Calculated properties

molybdenite (moly disulfide) [#194], N$_{S}$-O$_{S}$ pair, 2H, expt. lattice, q = -1, defect point group C_3v by r2SCAN -> mean distance from N to 3 Mo neighbours (for the defect's N) 2.017 Å, mean distance from O to 3 Mo neighbours (for the defect's O) 2.077 Å, net spin moment 0 μB